Calculated properties

r²SCAN predicts that Pd6ZnIn (P4/mmm) has a product of resistivity and electron mean free path along the least favourable axis of 9.15 ×10⁻¹⁶ Ω m².
r²SCAN predicts that YHfIr (Pnma) has a Re(ε) at 633 nm of 4.4 and an imaginary part of the dielectric function at 633 nm of 17.
r²SCAN predicts that Ba$_{4}$Bi$_{3}$MgO$_{12}$ (Im$\bar{3}$m) has a Re(ε) at 633 nm of 4.7 and an imaginary part of the dielectric function at 633 nm of 0.53.
r²SCAN gives Li$_{7}$N$_{2}$At (R3m) a hole effective mass m$_{h}$* in the (001) plane of 24 m₀ and a m$_{h}$* along c of 28 m₀.
r2SCAN+rVV10 predicts that C$_{19}$H$_{20}$Ru (P$\bar{1}$) has an energy separation between the two highest valence bands of 0.00 eV.
r²SCAN predicts that V4Cr3 (R-3m) has a CIELAB lightness of 81, a color coordinate a* of 0.00, a yellowness (b*) of 2 and a CIELAB chroma C* of 2.
r²SCAN gives Sc$_{5}$Ag$_{4}$Au (P4/mmm) an ω$_{p}$ of 5.07 eV, a Fermi velocity v$_{F}$ (rms) of 5.43 ×10⁵ m/s, a ρ$_{0λ}$ product of 10.7 ×10⁻¹⁶ Ω m², a minimum unscreened plasma frequency of 4.68 eV, a ħω_p (max) of 5.26 eV and a ρλ product along the best axis of 9.86 ×10⁻¹⁶ Ω m².
r²SCAN gives Ag3Ga2Al4 (P-1) a product of resistivity and electron mean free path along the least favourable axis of 11.1 ×10⁻¹⁶ Ω m².